La2Cu4SnGe3 [P-4m2]
functional: r2SCAN
Sn 5s orbital occupancy per atom: 1.4
Sn 5s-band center vs. E_F (occupied states): -7.59 eV
Sn 5p orbital occupancy per atom: 2.8
Sn 5p-band center vs. E_F (occupied states): -3.31 eV
Ge 4s orbital occupancy per atom: 1.5
Ge 4s-band center vs. E_F (occupied states): -8.62 eV

ZrSc2Li2Se6 [C2/m, no. 12]
functional: r2SCAN
Sc 3d orbital occupancy per atom: 1.6
Zr 4d orbital occupancy per atom: 2.6
Se 4p orbital occupancy per atom: 4.8
normalized first moment of the occupied Se 4p projected density of states about the VBM: -2.28 eV

Np3MgK2O12 [P-1, no. 2]
functional: r2SCAN+U
K 3p orbital occupancy per atom: 6.0
normalized first moment of the occupied K 3p projected density of states about the VBM: -12.41 eV
Np 6d orbital occupancy per atom: 1.7
normalized first moment of the occupied Np 6d projected density of states about the VBM: -3.45 eV
Np 5f orbital occupancy per atom: 3.5
normalized first moment of the occupied Np 5f projected density of states about the VBM: -1.96 eV

Pb4AuK3 [Pmmn, no. 59]
functional: r2SCAN
Pb 6p orbital occupancy per atom: 2.8
normalized first moment of the occupied Pb 6p projected density of states about the VBM: -1.60 eV

ZrNiPdAl [P63mc]
functional: r2SCAN
Al 3p orbital occupancy per atom: 2.4
Al 3p-band center vs. E_F (occupied states): -2.90 eV

lanthanum(III) selenate [C2/c, no. 15]
functional: r2SCAN
La 5d orbital occupancy per atom: 1.0
normalized first moment of the occupied La 5d projected density of states about the VBM: -3.11 eV
La 4f orbital occupancy per atom: 0.2
normalized first moment of the occupied La 4f projected density of states about the VBM: -1.86 eV
Se 4p orbital occupancy per atom: 1.4
normalized first moment of the occupied Se 4p projected density of states about the VBM: -5.11 eV

CaHfAs2O8 [C2/m, no. 12]
functional: r2SCAN
O 2p orbital occupancy per atom: 5.0
normalized first moment of the occupied O 2p projected density of states about the VBM: -2.55 eV

Rh4LaAs3 [P4/mmm, no. 123]
functional: r2SCAN
As 4s orbital occupancy per atom: 1.5
As 4s-band center vs. E_F (occupied states): -12.35 eV
As 4p orbital occupancy per atom: 3.4
As 4p-band center vs. E_F (occupied states): -4.83 eV

Ga5ZnAg6 [C2/m, no. 12]
functional: r2SCAN
Ag 4d orbital occupancy per atom: 9.8
Ag 4d-band center vs. E_F (occupied states): -5.35 eV
Zn 3d orbital occupancy per atom: 10
Zn 3d-band center vs. E_F (occupied states): -7.74 eV
Ga 4s orbital occupancy per atom: 1.3
Ga 4s-band center vs. E_F (occupied states): -6.10 eV

TaSeAt [F-43m]
functional: r2SCAN+rVV10
Ta 5d orbital occupancy per atom: 4.0
Ta 5d-band center vs. E_F (occupied states): -3.01 eV
Se 4p orbital occupancy per atom: 4.3
Se 4p-band center vs. E_F (occupied states): -4.08 eV
At 6p orbital occupancy per atom: 5.1
At 6p-band center vs. E_F (occupied states): -3.72 eV

La4GeS2 [Cmcm, no. 63]
functional: r2SCAN+rVV10
La 5d orbital occupancy per atom: 2.1
La 5d-band center vs. E_F (occupied states): -2.24 eV
La 4f orbital occupancy per atom: 0.1
La 4f-band center vs. E_F (occupied states): -2.06 eV
Ge 4s orbital occupancy per atom: 1.4
Ge 4s-band center vs. E_F (occupied states): -7.77 eV

BaIrGeBi [P4/nmm, no. 129]
functional: r2SCAN+rVV10
Ba 5p orbital occupancy per atom: 6.0
Ba 5p-band center vs. E_F (occupied states): -13.80 eV
Ir 5d orbital occupancy per atom: 8.2
Ir 5d-band center vs. E_F (occupied states): -3.04 eV
Ge 4s orbital occupancy per atom: 1.6
Ge 4s-band center vs. E_F (occupied states): -8.89 eV

NbUB4 [P6/mmm, no. 191]
functional: r2SCAN
U 6d orbital occupancy per atom: 2.6
U 6d-band center vs. E_F (occupied states): -4.07 eV
U 5f orbital occupancy per atom: 2.9
U 5f-band center vs. E_F (occupied states): -1.18 eV
Nb 4d orbital occupancy per atom: 4.0
Nb 4d-band center vs. E_F (occupied states): -4.09 eV

K2LiInF6 [Fm-3m]
functional: r2SCAN
K 3p orbital occupancy per atom: 6.0
normalized first moment of the occupied K 3p projected density of states about the VBM: -9.37 eV
In 5s orbital occupancy per atom: 0.4
normalized first moment of the occupied In 5s projected density of states about the VBM: -3.74 eV
In 5p orbital occupancy per atom: 0.6
normalized first moment of the occupied In 5p projected density of states about the VBM: -2.06 eV

Mg3Ru2 [P4132]
functional: r2SCAN
Ru 4d orbital occupancy per atom: 7.7
Ru 4d-band center vs. E_F (occupied states): -2.77 eV

Bi3Zn2Sr2 [C2/m, no. 12]
functional: r2SCAN+rVV10
Zn 3d orbital occupancy per atom: 10
Zn 3d-band center vs. E_F (occupied states): -7.71 eV
Bi 6s orbital occupancy per atom: 1.8
Bi 6s-band center vs. E_F (occupied states): -11.18 eV
Bi 6p orbital occupancy per atom: 4.5
Bi 6p-band center vs. E_F (occupied states): -2.47 eV